First-principles data

Task: estimate the r²SCAN result for Au3Ba4Br (Cmmm).
Answer: distance between the nearest barium and gold atoms 3.26 Å and distance between the nearest barium and bromine atoms 3.45 Å

Task: estimate the r²SCAN result for Au3Zr3Mg2 (P63/mcm).
Answer: minimum Mg–Mg interatomic distance 2.72 Å and distance between the nearest zirconium and gold atoms 2.85 Å

Task: estimate the r2SCAN+rVV10 result for InSnS2 (P-1).
Answer: distance between the nearest indium and sulfur atoms 2.49 Å and distance between the nearest tin and sulfur atoms 2.52 Å

Q: What does r²SCAN give for Hf3CP (Cmcm)?
A: The distance between the nearest hafnium and carbon atoms is 2.25 Å and the distance between the nearest hafnium and phosphorus atoms is 2.61 Å.